Calculated properties

When one impact of a neutral 50 eV Ar atom on clean Si(100)-p(2×2) asymmetric-dimer surface after addition of 13.5 F/nm² (impinging along the normal, aimed 0.1 Å from the highest Si, with the line 1.30 Å from an F atom 0.8 Å over the top and 1.50 Å from an F atom 0.6 Å over the top, surface at 0 K) is calculated with RPBE on r2SCAN geometries (remark: not checked against measurements; the slab is thin for this impact; one trajectory, not a mean), the reaction energy for initial slab + free projectile → relaxed slab + outgoing species at rest is 6.68 eV. When one impact of a neutral 35 eV Ar atom on Mo(110)-(2×1)-O, 0.5 ML O in threefold hollow sites (impinging along the normal, aimed 0.1 Å from the highest Mo, with the line 1.77 Å from an O atom 1.1 Å over the top and 1.78 Å from an O atom 1.1 Å over the top, surface at 0 K) is calculated with PBEsol on r2SCAN geometries (remark: not checked against measurements; one trajectory, not a mean), the reaction energy for initial slab + free projectile → relaxed slab + outgoing species at rest is 0.35 eV. We ran r2SCAN+rVV10 on r2SCAN geometries on one impact of a neutral 15 eV He atom on pristine W(100) (at normal incidence, lateral offsets 1.18 Å from W at the top and 1.37 Å from W 1.5 Å down from the top, surface at 0 K) (remark: not checked against measurements; a longer run might end differently; one trajectory, not a mean; too near zero to tell its sign) and found that its permanent energy change from the He impact (relaxed slab with the He and any ejected species at rest, vs. untouched slab and free projectile) is 0.37 eV. We ran PBEsol on r2SCAN geometries on one impact of a neutral 50 eV Ar atom on AlN(0001) fully capped at the top Al atoms by NH<sub>2</sub> (three in four) and NH<sub>3</sub> (one in four) (incident along the normal, on a line that passes 0.88 Å from H 0.5 Å above the top and 0.77 Å from H 0.3 Å above the top, slab at 0 K) (remark: not checked against measurements; a longer run might end differently; one trajectory, not a mean) and found that its reaction energy for initial slab + free projectile → relaxed slab + outgoing species at rest is 6.98 eV. When one impact of a neutral 25 eV Ar atom on fluorinated monoclinic HfO2(-111), with 18.3 F per nm² (incident at 30° from the normal, on a line that passes 1.72 Å from F 1.0 Å above the top and 1.09 Å from Hf 0.5 Å below the top, slab at 0 K) is calculated with r2SCAN (remark: not checked against measurements; one trajectory, not a mean), the reaction energy for initial slab + free projectile → relaxed slab + outgoing species at rest is 1.01 eV. When one impact of a neutral 25 eV Ar atom on α-cristobalite SiO<sub>2</sub>(101), 4.9 ≡Si–OH per nm² (perpendicular incidence, path 0.60 Å from H lying 0.1 Å above the top and 1.31 Å from O lying 0.3 Å below the top, slab temperature 0 K) is calculated with PBEsol on r2SCAN geometries (remark: not checked against measurements; one trajectory, not a mean), the permanent energy change from the Ar impact (relaxed slab with the Ar and any ejected species at rest, vs. untouched slab and free projectile) is 2.21 eV. When one impact of a neutral 50 eV Ar atom on pristine Cu(111) (normal incidence, impact parameters 1.39 Å and 1.43 Å to two topmost Cu atoms, T = 0 K) is calculated with r2SCAN+rVV10 on r2SCAN geometries (remark: not checked against measurements; a longer run might end differently; one trajectory, not a mean), the reaction energy for initial slab + free projectile → relaxed slab + outgoing species at rest is 2.17 eV. When one impact of a neutral 25 eV Ar atom on β-Si<sub>3</sub>N<sub>4</sub>(0001) with 6.0 NH<sub>2</sub> and 6.0 NH per nm², after adding 5.3 HCl per nm² (impinging along the normal, aimed 0.1 Å from the highest Si, with the line 1.22 Å from an H atom 4.1 Å over the top and 0.33 Å from an H atom 3.1 Å over the top, surface at 0 K) is calculated with r2SCAN (remark: not checked against measurements; a longer run might end differently; an atom too slow to escape was removed all the same; one trajectory, not a mean), the reaction energy for initial slab + free projectile → relaxed slab + outgoing species at rest is 5.78 eV. We ran r2SCAN+rVV10 on r2SCAN geometries on one impact of a neutral 50 eV Ar atom on monolayer of WSe2 (incident along the normal, on a line that passes 1.12 Å from Se at the top and 1.16 Å from W 1.7 Å below the top, slab at 0 K) (remark: not checked against measurements; a longer run might end differently; one trajectory, not a mean) and found that its reaction energy for initial slab + free projectile → relaxed slab + outgoing species at rest is 15.90 eV. When one impact of a neutral 5 eV O atom on clean TiN(100) (perpendicular impact, aimed 1.08 Å laterally from a surface N at the very top and 1.12 Å from a Ti atom 0.2 Å beneath the top, 0 K slab) is calculated with r2SCAN (remark: not checked against measurements; one trajectory, not a mean), the permanent energy change from the O impact (relaxed slab with the O and any ejected species at rest, vs. untouched slab and free projectile) is -6.03 eV.